First-principles data

Crystal; Case; Theory; Remark; Result
a-Al2O3/a-InGa3Zn2O8 stack; "interstitial O (charge +1; spin moment 1 μB; 2.2 Å into the amorphous Al2O3 from the interface; nearest its centre are O at 0.0 Å, O at 1.3 Å and Al at 2.0 Å) in a stack"; PBEsol on HSE06 geometries; "atoms' shifts narrowly missed their lab check; one small model of the interface; includes a wider rearrangement of the stack"; "initial-state Al 2p core-level shift (CLS) in binding energy due to the defect for a single atom at 3.2 Å from its centre (higher in value of 2 inequivalent sites there) 0.39 eV; defect-induced O 1s core-level binding-energy shift without final-state effects, for an individual atom 3.3 Å from the defect centre 0.18 eV; defect-induced O 1s core-level binding energy shift (initial-state approximation, single atom at 3.4 Å from the defect centre, lower-valued of 2 groups there) 0.37 eV; initial-state O 1s core-level shift (CLS) in binding energy due to the defect for a single atom at 3.4 Å from its centre (higher in value of 2 inequivalent sites there) 0.60 eV"
Al2O3/4H-SiC(0001) interface; "O vacancy (charge +2; 2.1 Å into the amorphous Al2O3 from the interface at the C face (000-1) of 4H-SiC; nearest its centre are Al at 1.7 Å, O at 1.9 Å and Al at 2.0 Å) in a stack"; PBEsol on HSE06 geometries; "atoms' shifts narrowly missed their lab check; one small model of the interface; includes a wider rearrangement of the stack"; "defect-induced Al 2p core-level binding-energy shift without final-state effects, for an individual atom 1.7 Å from the defect centre 1.39 eV; defect-induced O 1s core-level binding-energy shift without final-state effects, for an individual atom 1.9 Å from the defect centre 1.36 eV; defect-induced Al 2p core-level binding-energy shift without final-state effects, for an individual atom 2.0 Å from the defect centre 0.99 eV; defect-induced O 1s core-level binding-energy shift without final-state effects, for an individual atom 2.1 Å from the defect centre 0.98 eV; defect-induced O 1s core-level binding-energy shift without final-state effects, for an individual atom 2.3 Å from the defect centre 0.98 eV; defect-induced O 1s core-level binding-energy shift without final-state effects, for an individual atom 2.4 Å from the defect centre 1.60 eV"